Within DFT-LDA, a neutral Hg monovacancy in monoclinic Cu<sub>2</sub>HgSnS<sub>2</sub>Se<sub>2</sub> (C2) (relative to the pure elements, supercell of 32 atoms) (remark: doubtful: it includes the strain energy of another functional's geometry) is found to have a formation energy E<sub>f</sub> of 1.67 eV.

tetragonal CsRbH<sub>2</sub>Cl<sub>4</sub> (I422) was studied in vdW-DF-cx, where its atomic volume equals 27.7 Å^3/atom.